First-principles data

1. 4H-SiC (P6$_3$mc), copper at the silicon position, 4H polytype, charge 0, spin 3/2, on the hexagonal site of Si, about C3v symmetry, nucleus: C with 3 Si at 1.86 to 1.87 Å and 1 Cu at 2.01 Å, 2.01 Å from the atom with the most spin, mean of 3 alike: PBEsol on HSE06 geometries isotropic ¹³C hyperfine coupling constant 12.6 MHz, ¹³C anisotropic hyperfine parameter b (A∥ = a + 2b) 9.20 MHz, N↑ − N↓ in the atom's Voronoi cell 0.350 electrons
2. C (Fd$\bar{3}$m), vacancy–vacancy defect pair (V$_\text{C}$–V$_\text{C}$), charge 0, spin 1, about C2 symmetry, nucleus: C with 3 C at 1.49 to 1.51 Å, with the most spin, mean of 2 alike: PBEsol on HSE06 geometries (remark: the ground state is unsure; may be spin-contaminated) isotropic ¹³C hyperfine coupling constant 68.3 MHz, ¹³C anisotropic hyperfine parameter b (A∥ = a + 2b) 17.6 MHz, N↑ − N↓ in the atom's Voronoi cell 0.336 electrons